elementary step Ir(CH3CH(CH2)CH3)F5* → IrF5* + CH3CH(CH2)CH3* over Al–Ir-terminated IrAl(110) by harmonic transition-state theory on r²SCAN+rVV10//rev-vdW-DF2 (remark: the same calculation in rev-vdW-DF2 missed its lab check on barriers; the barrier may be far too high, as the path may not begin at the reactant's lowest pose; only an estimate, as no saddle converged) => log10 of the reverse reaction rate per site in s⁻¹ at unit coverages and 300 °C 3.9
Langmuir–Hinshelwood step N2H4* + O* → NH2NH* + OH* on the (0001) surface of Ru precovered with 5.9 O per nm², 1.02 nm² cell by harmonic transition-state theory on optB88-vdW//rev-vdW-DF2 (remark: the same calculation in rev-vdW-DF2 missed its lab check on clean surfaces' barriers) => log10 of the reverse reaction rate per site in s⁻¹ at unit coverages and 300 °C 9.2